compound & space group & system & functional & result \\
\hline
InBP2 & No. 160 & -3.6% biaxial strain parallel to (0001), zero out-of-plane strain & PBE & nearest-neighbor distance averaged over all atoms 2.102 Å; shortest P–X distance (X in the first shell) 1.926 Å; longest P–X distance (X = first-shell neighbor) 2.130 Å \\
Ta2V2Se3STe4 & - & sheet, on the lattice of Ta2Nb2Se3STe4 & PBE & nearest-neighbor distance averaged over all atoms 2.582 Å; out-of-plane distance between the outermost atoms 3.815 Å; ⟨dNN⟩ (V site, 6-fold coordination) 2.645 Å \\
BiSbSe2Te & - & two-dimensional (2D) nanosheet, strained +3% along both in-plane axes & PBE & nearest-neighbor distance averaged over all atoms 2.951 Å; out-of-plane distance between the outermost atoms 7.019 Å; shortest Bi–X distance (X in the first shell) 2.910 Å; longest Bi–X distance (X = first-shell neighbor) 3.282 Å \\
SnSi5 & No. 38 & using the GeSi5 cell parameters & PBE & nearest-neighbor distance averaged over all atoms 2.341 Å; ⟨dNN⟩ (Sn site, 4-fold coordination) 2.558 Å \\
TaWSe4 & No. 187 & +1.5% biaxial strain parallel to (0001), zero out-of-plane strain & rev-vdW-DF2 & nearest-neighbor distance averaged over all atoms 2.587 Å; shortest Ta–X distance (X in the first shell) 2.602 Å; longest Ta–X distance (X = first-shell neighbor) 2.602 Å \\
Sn3CdO4 & No. 8 & using the Sn3GeO4 cell parameters & rev-vdW-DF2 & nearest-neighbor distance averaged over all atoms 2.175 Å; ⟨dNN⟩ (Cd site, 2-fold coordination) 2.271 Å \\
cobalt diarsenide & No. 14 & applied [010]–[001] shear of +3% & PBEsol & nearest-neighbor distance averaged over all atoms 2.307 Å; shortest As–X distance (X in the first shell) 2.274 Å; longest As–X distance (X = first-shell neighbor) 2.494 Å \\
aluminum sulfide & No. 9 & using the Ga2S3 cell parameters & PBE & nearest-neighbor distance averaged over all atoms 2.242 Å; ⟨dNN⟩ (Al site, 4-fold coordination) 2.290 Å \\
GaAlP2 & No. 8 & +2.4% strain along [010], no Poisson relaxation & r2SCAN & nearest-neighbor distance averaged over all atoms 2.376 Å; shortest Al–X distance (X in the first shell) 2.372 Å; longest Al–X distance (X = first-shell neighbor) 2.390 Å \\
HfNiGeSi & No. 6 & +2.4% biaxial strain parallel to (001), zero out-of-plane strain & PBE & nearest-neighbor distance averaged over all atoms 2.496 Å; shortest Si–X distance (X in the first shell) 2.345 Å; longest Si–X distance (X = first-shell neighbor) 2.473 Å \\
MgSiN2 & Ima2 & on the lattice of MgGeN2 & PBE & nearest-neighbor distance averaged over all atoms 1.864 Å; ⟨dNN⟩ (Si site, 4-fold coordination) 1.802 Å \\
TaWS2Se2 & - & two-dimensional (2D) nanosheet & PBEsol & nearest-neighbor distance averaged over all atoms 2.469 Å; out-of-plane distance between the outermost atoms 3.493 Å; cell parameter a 3.266 Å; lattice constant b 5.658 Å; ⟨dNN⟩ (W site, 6-fold coordination) 2.463 Å \\
ZrTiSn2S8 & - & two-dimensional (2D) nanosheet, strained +1.5% along both in-plane axes & PBE & nearest-neighbor distance averaged over all atoms 2.523 Å; out-of-plane distance between the outermost atoms 2.925 Å; shortest S–X distance (X in the first shell) 2.467 Å; longest S–X distance (X = first-shell neighbor) 2.650 Å \\
YMoSi & P4/nmm & on the lattice of YMnSi & PBEsol & nearest-neighbor distance averaged over all atoms 2.668 Å; ⟨dNN⟩ (Mo site, 4-fold coordination) 2.572 Å \\
Ge2Si & Imma & +0.75% shear strain between [001] and [100] & r2SCAN & nearest-neighbor distance averaged over all atoms 2.407 Å; shortest Ge–X distance (X in the first shell) 2.410 Å; longest Ge–X distance (X = first-shell neighbor) 2.448 Å \\
Sn7S2Se5 & C2/m & on the lattice of Ge7S2Se5 & PBEsol & nearest-neighbor distance averaged over all atoms 2.718 Å; ⟨dNN⟩ (Sn site, 6-fold coordination) 2.750 Å \\
silver niobate & No. 148 & using the NaNbO3 cell parameters & PBEsol & nearest-neighbor distance averaged over all atoms 1.987 Å; ⟨dNN⟩ (Ag site, 6-fold coordination) 2.422 Å \\
GeMoS4 & No. 74 & using the SnMoS4 cell parameters & PBEsol & nearest-neighbor distance averaged over all atoms 2.407 Å; ⟨dNN⟩ (Ge site, 6-fold coordination) 2.530 Å \\
MnCoPdNi & No. 25 & +2% biaxial strain parallel to (010), zero out-of-plane strain & PBEsol & nearest-neighbor distance averaged over all atoms 2.489 Å; shortest Mn–X distance (X in the first shell) 2.445 Å; longest Mn–X distance (X = first-shell neighbor) 2.859 Å \\
Mo6C5 & No. 12 & +1.6% biaxial strain parallel to (001), zero out-of-plane strain & PBE & nearest-neighbor distance averaged over all atoms 2.069 Å; shortest C–X distance (X in the first shell) 1.974 Å; longest C–X distance (X = first-shell neighbor) 2.283 Å \\
InCuO & No. 39 & -1.5% strain along [100], no Poisson relaxation & PBEsol & nearest-neighbor distance averaged over all atoms 1.979 Å; shortest In–X distance (X in the first shell) 2.096 Å; longest In–X distance (X = first-shell neighbor) 2.536 Å \\
V2WMo2C5 & No. 166 & using the V2WNb2C5 cell parameters & PBEsol & nearest-neighbor distance averaged over all atoms 2.135 Å; ⟨dNN⟩ (Mo site, 6-fold coordination) 2.184 Å \\
W3MoO12 & P4/mmm & +1% biaxial strain in the (001) plane, other dimensions held & PBEsol & nearest-neighbor distance averaged over all atoms 1.910 Å; shortest W–X distance (X in the first shell) 1.901 Å; longest W–X distance (X = first-shell neighbor) 1.925 Å \\
Sn2STe & No. 6 & using the Ge2STe cell parameters & PBE & nearest-neighbor distance averaged over all atoms 2.759 Å; average distance from the Sn site to its first coordination shell 2.717 Å \\